Computed values

Calculations on interstitial Co in amorphous HfSiO$_4$ (charge +2, mean over cells) with HSE06 on r2SCAN geometries (remark: not checked against measurements; a learned potential made the glass) yield an overall barrier to travel 10 Å from the most stable position of 1.73 eV.

With HSE06 hybrid DFT, we obtain for Au on Al's site in zinc-blende AlAs in F-43m (remark: spin-orbit coupling matters here, and is left out; less sure for a partly filled d or f shell) a (+/0) thermodynamic transition level above the valence band edge of 0.21 eV, a donor ionization energy (+/0) of 1.87 eV, an acceptor ionization energy (0/-) of 0.81 eV, a (0/-) thermodynamic transition level below the conduction band edge of 1.28 eV, a (-/2-) thermodynamic transition level above the valence band edge of 1.36 eV and a (-/2-) thermodynamic transition level below the conduction band edge of 0.73 eV.

With transition-state theory on r2SCAN+rVV10, we obtain for the reaction RuO3(OH)* + H2 → (RuO3(OH)·H2)* (with its H-H bond parted) on amorphous HfO2 with 6.7 OH per nm², carrying the product of O-H* + RuO4 → O-RuO3(OH)* (1.19 nm² cell, gas at 10 Pa) (remark: not checked against measurements; one patch of a glass that a learned potential made) an Arrhenius activation energy for reaction from the adsorbed state (250 °C) of 0.23 eV, a log10 of the frequency factor for reaction of the adsorbed molecule in s⁻¹ at 250 °C of 10.8, a log10 of the forward rate constant from the adsorbed state (s⁻¹) at 250 °C of 8.6, a decadic logarithm of the reverse reaction rate constant, k in s⁻¹, at 250 °C of -19.4 and a lg of the reactive collision probability at the surface at 250 °C of -3.8.

Calculations on an In atom (with a share of the trapped electrons; neighbours O at 2.07, 2.07 and 2.14 Å; nearest metal In at 2.66 Å; 2.84 Å from the defect) at an O vacancy holding one H (charge -1; as H on metal; the missing O was bonded to 1 In, 1 Ga and 1 Zn; nearest metals Zn at 1.5 Å, Ga at 2.0 Å, In at 2.8 Å, In at 3.2 Å and Ga at 3.3 Å) in amorphous InGaZnO$_4$ quenched at 270 K/ps with LAK on r2SCAN geometries (remark: such values missed their lab check, which had only other elements; a learned potential made the glass; it may ionize in a larger cell; metals trap two of the electrons, and in HSE06 such forms are almost never as stable as charge +1) yield a quadrupole coupling constant C_Q of ¹¹⁵In of 271 MHz and an electric field gradient asymmetry parameter of 0.44.